First-principles data

We ran r2SCAN meta-GGA on Sc3Bi2AgSe8 (space group R3m) (remark: doubtful) and found that its conduction-band effective mass is 1.04 mₑ.
We ran r²SCAN+SOC on tetragonal Li$_2$GaF$_5$ (space group P4/mmm, no. 123) and found that its conduction-band effective mass is 0.65 mₑ.
When Bi2OTe2 (space group Cmc21) is calculated with PBEsol+D3(BJ), the conduction-band effective mass is 0.19 mₑ.
When RbMg4P2Bi (space group P4/mmm) is calculated with r2SCAN meta-GGA, the conduction-band effective mass is 0.37 mₑ.
We ran r2SCAN meta-GGA on trigonal Mg$_2$PbS$_3$ (space group P$\bar{3}$m1, no. 164) and found that its conduction-band effective mass is 0.42 mₑ.
When tetragonal SrCu$_2$SiS$_4$ (space group I$\bar{4}$2m, no. 121) is calculated with r²SCAN+D3(BJ)-ATM, the conduction-band effective mass is 0.50 mₑ.
We ran DFT (PBEsol) on tetragonal InGa$_2$Al$_2$N$_5$ (space group I$\bar{4}$m2, no. 119) and found that its conduction-band effective mass is 0.19 mₑ.
We ran DFT-LDA on InAlPSb (space group P2221) and found that its conduction-band effective mass is 0.08 mₑ.
We ran TASK on CuMg2AlS4 (space group I-4) (remark: doubtful) and found that its conduction-band effective mass is 0.49 mₑ.
We ran DFT-LDA on orthorhombic ScIn$_2$N$_3$ (space group Cmc2$_1$, no. 36) and found that its conduction-band effective mass is 0.22 mₑ.
We ran DFT (PBEsol) on tetragonal Sr$_4$NBiO (space group I4mm, no. 107) (remark: doubtful: the gap is so narrow that the bands may be inverted) and found that its conduction-band effective mass is 0.08 mₑ.
When rhombohedral ScIn$_3$Se$_6$ (space group R3m, no. 160) is calculated with DFT-LDA (remark: doubtful: the gap is so narrow that the bands may be inverted), the conduction-band effective mass is 0.27 mₑ.